Calculated properties

r2SCAN+SOC run on Al8Mo2W (C2/m, No. 12), gallium replacing aluminum (next to 8 Al, 3 Mo and 1 W), 1 in 24 finished: ΔE_sub = 0.3 eV
HSE06+D3(BJ) run on ordered Al0.5Ga0.5SI (Pc, No. 7) finished: calculated band gap = 2.1 eV
DFT-r2SCAN run on TiNb2Ru4Al (R-3m), neutral Ru-on-Al antisite, 32-atom cell, from the pure elements finished: E_form = 2.7 eV
r2SCAN+D3(BJ) run on Nb2PtS6 (C2/m, No. 12), atomically thin sheet, 2 layers (remark: doubtful) finished: workfunction = 5.7 eV
vdW-DF2 run on Y2ScTe2 (P4/mbm), Ti substituting for Y, 1 in 12 finished: electronic DOS in a window of about ±0.4 eV centered on the Fermi energy = 1.107 states/eV per atom
DFT-r2SCAN run on Pt2ZnGe2, (11-20) film, about 9 Å thick (on the ordered crystal's own axes) finished: electronic DOS in a window of about ±0.2 eV centered on the Fermi energy = 0.272 states/eV per atom
HLE16 run on ReTl2Cl2Br4(001) slab (C2/m, No. 12), 5.9 Å film (remark: not the ground state) finished: IP = 7.9 eV
r2SCAN+rVV10 run on TiB (Pnma), (110) surface, 8.1 Å film finished: workfunction = 3.9 eV
DFT-PBEsol run on In4ZnCa5(110) slab (P4/mmm, No. 123), 5.3 Å film (remark: doubtful: the cells may differ in a second way, such as a distortion that only some of them made, so their differences needn't come from the stated change) finished: workfunction = 3.0 eV
DFT-r2SCAN run on L12 Pt3Ti, magnesium replacing titanium, 1 in 8 finished: unit-cell parameter a = 3.920 Å, ⟨d⟩ from the doped site to its 12 NNs = 2.805 Å, atomic volume change ΔΩ/Ω0 = -0.040 %
BEEF-vdW run on Ni2PtCo3, (100) thin film, about 11 Å thick (on the ordered crystal's own axes) finished: calculated band gap = 0.0 eV
DFT-HSE06 run on Mg3Cd2ZnS6 (P3m1) finished: calculated maximum gap around the Fermi energy = 2.817 eV, calculated energy gap between occupied and unoccupied states = 2.817 eV
rev-vdW-DF2 run on Zn2Sn3MgO6 (Pmm2, No. 25), neutral tin self-interstitial, 24-atom cell, from the pure elements finished: E_form = 2.6 eV
DFT-PBEsol run on NiIr7 (Fm-3m, No. 225), platinum replacing nickel, 1 in 4 finished: ΔE_sub = 0.0 eV
HISS run on Ta5Fe (P4/mmm), (110) surface, 6.7 Å film (remark: doubtful) finished: workfunction = 4.8 eV
r2SCAN+SOC run on ZrCaP2(11-20) slab (R3m, No. 160), 3.8 Å film finished: calculated minimum direct energy gap = 0.946 eV